First-principles data

ilmenite-type magnesium metagermanate by HSE06 → high-frequency dielectric constant ε_∞ 3.30, refractive index 1.82, optical birefringence 0.076, reflectivity below the band gap 0.084, α_e 5.02 Å³ per formula unit [experimental value: MgGeO3 (phase not stated): refractive index 1.759 (at 589 nm, greatest principal value)]
CoSb2F12 (cobalt(II) hexafluoroantimonate) in P-1 by HSE06 → high-frequency dielectric constant ε_∞ 2.19, refractive index 1.48, optical birefringence 0.005, reflectivity below the band gap 0.037, α_e 13.0 Å³ per formula unit